DFT results

P on O's site in ceria (CeO2) (Fm-3m) was studied in DD-RSH-CAM (remark: this charge state isn't settled), where its d$_{NN}$(P–O) at q = +7 equals 1.52 Å, its phosphorus displacement from the lattice site in the +7 charge state equals 1.62 Å, its d$_{NN}$(P–O) at q = +5 equals 1.58 Å, its phosphorus displacement from the lattice site in the +5 charge state equals 0.43 Å, its d$_{NN}$(P–Ce) at q = -1 equals 2.56 Å and its phosphorus displacement from the lattice site in the -1 charge state equals 0.00 Å.